Calculated properties

crystal  symmetry  system  method  remark  result
Sb2SeTe2  -  two-dimensional crystal, bilayer, 180° twist, Te on top of Sb  PBE+D3(BJ)  -  a-axis length 4.162 angstrom; mean nearest-neighbor separation 2.949 angstrom; vertical distance between the top and bottom atoms 17.28 angstrom; interlayer separation d (center to center) 10.00 angstrom
AgFLi  P2/m  superlattice period 1 + 1  GGA-PBEsol  -  DOS near EF (about ±0.4 eV) 0.093 states/eV per atom
Co2FeNi2Ru  Pm  superlattice period 1 + 1  GGA-PBE  -  DOS near EF (about ±0.4 eV) 1.367 states/eV per atom; spin polarisation of the electronic states near the Fermi level -29.74 %; maximum atom-resolved spin moment 2.378 μ_B
CoMnY  Imma  -  r²SCAN  doubtful: it includes the strain energy of another functional's geometry  formation energy from the elements -0.02 eV per atom